Simulation summary

optB88-vdW//rev-vdW-DF2 predicts that the reaction AlH(CH3)Cl* → AlHCl* + CH3* on Al-terminated Ni2Al3(10-11) (remark: this method puts whole depositions too far uphill) has a reaction energy with each species adsorbed separately of 0.13 eV.

GGA-PBEsol gives interfacial Hf in the Cu(111)/Ta-TaN(0001) coincidence interface (Ta-terminated TaN, WC structure type) (1 solute per 0.66 nm², 4:3 surface unit cell match, twist angle 30°, TaN strain -0.6% and -0.6%) (remark: the same calculation in r2SCAN missed its lab check; an idealized interface, with no sites tried inside the TaN; the conductor would break within itself first) a Rice-Wang ΔW_sep per solute, solute retained on the cleaved Cu surface (< 0 embrittling) of -0.04 eV.

r²SCAN+rVV10 predicts that hexagonal La2O3(0001) dosed from the pristine state to 0.8 adsorbed HCl per nm² (1.20 nm^2 surface supercell) has an avg. Bader partial charge, added Cl on 2 La of -0.79 e and a ⟨d(Cl–La)⟩ for added Cl bonded to 2 La of 3.008 Å.

r²SCAN on HSE06 geometries gives the magnesium-magnesium pair (Mg_B–Mg_B) in h-BN (space group P63/mmc, no. 194) (at the measured lattice, charge -1, spin 1/2, about C1 symmetry, nucleus: Mg with 4 N at 1.92 to 2.27 Å, part of the defect, 1.92 Å from the atom with the most spin) (remark: this charge is never the stable one; the isotropic part lacks core polarization) an isotropic part of the ²⁵Mg hyperfine tensor of 2.42 MHz and an anisotropic ²⁵Mg hyperfine coupling constant b (A∥ = a + 2b) of -1.57 MHz.

PBE0-D3(BJ)//ωB97X-D3(BJ) gives the gas-phase oxidative addition WCp2 + PH3 → WH(PH2)Cp2 (remark: the same calculation in ωB97M-V missed its lab check on activation energies; strong spin-orbit coupling is left out) a ΔH‡(298 K) relative to separated reactants on the triplet surface of 87.0 kJ/mol.

TASK on r²SCAN+rVV10 geometries gives a shorted capacitor of wurtzite Al0.67Sc0.33N (0001) on Pt(111) and under W(110) (8 cation planes thick, ordered alloy with zigzag chains of the rarer cation, fcc Pt and bcc W strained to fit the film, abrupt single-domain model, polarized toward the top interface) (remark: not checked against measurements; an electrode reconstructed) an E⊥ in the film (normal to the film plane, negative if opposing P) of -2.6 MV/cm.

rev-vdW-DF2 predicts that Si3H8 adsorbed on Si-terminated tetragonal MoSi2(112) precovered with 4.0 PF3 per nm² (1.24 nm² cell) (remark: the surface itself rearranges; the layer rearranges into a lower form than its reference; an adsorbed state may be short-lived; the layer has a lower arrangement that the search missed; the search may have missed a lower arrangement of the layer) has a max. Si-H bond length (adsorbate) of 1.55 Å and a Si–Si bond length in the adsorbate of 2.35 Å.

rev-vdW-DF2 predicts that the reaction Si2H6* → 2 SiH3* on Ni/Si-terminated NiSi(111) precovered with 2.6 PF3 per nm² (cell cross-section 1.16 nm^2) (remark: this method missed its lab check on clean surfaces' barriers; the surface itself rearranges; the layer rearranges into a higher form than its reference, and a lower one may exist) has an activation barrier relative to the adsorbed reactant of 0.65 eV and a reverse activation barrier from the separately adsorbed products of 2.18 eV.

HSE gives Hf on Si's site next to Si on N's site in β-Si3N4 (space group P63/m) (charge -2, spin 1/2, on the N site with 3 Si at a mean 1.74 Å, about C1 symmetry, nucleus: Si with 3 N at 1.78 to 1.83 Å and 1 Si at 2.39 Å, 2.39 Å from the atom with the most spin) a net spin within the atom's Voronoi cell of 0.172 electrons, a site-projected net spin of s character (PAW sphere) of -0.001 electrons, a site-projected net spin of p character (PAW sphere) of 0.032 electrons and a d-projected spin magnetization within the atom's PAW sphere of 0.028 electrons.

r²SCAN predicts that an O atom (bonded to 3 Ga; 2.65 Å from the defect) at an O vacancy (charge 0; the missing O was bonded to 3 Ga; nearest metals Ga at 1.5 Å, Ga at 1.6 Å, Ga at 2.3 Å, In at 3.5 Å and Ga at 3.7 Å) in amorphous In-Ga oxide (In:Ga = 1:5) (remark: not checked against measurements; a learned potential made the glass; with the core hole its sign may differ) has a ΔEB(O 1s, initial state) with respect to the pristine-film O average of 0.03 eV and an initial-state O 1s core-level binding energy shift relative to the same atom in the defect-free structure of 0.21 eV.

r²SCAN predicts that the carbon-lanthanum pair (C_O–La_Zr) in HfZrO4 (space group Pc, no. 7) (polar orthorhombic phase, Hf and Zr in alternate (001) planes, charge +1, at a 4-fold site of O, C1 symmetry, local vibrational mode: the only one) (remark: its lab check passed, but had no case like this; the structure may be metastable in r2SCAN) has an ω_harm of 871 cm⁻¹ and a harmonic frequency with ¹³C substituted for ¹²C at the defect C atom of 849 cm⁻¹.

r²SCAN+rVV10//rev-vdW-DF2 gives the Si3H8* → SiH3SiHSiH3* + H* step on a RhSi(011) surface (MnP type, b < a < c) terminated by Si and precovered with 12.6 Si atoms per nm² (cell cross-section 1.58 nm^2) (remark: not checked against measurements; the search may have missed a lower arrangement of the layer) a reaction energy with each species adsorbed separately of -1.05 eV.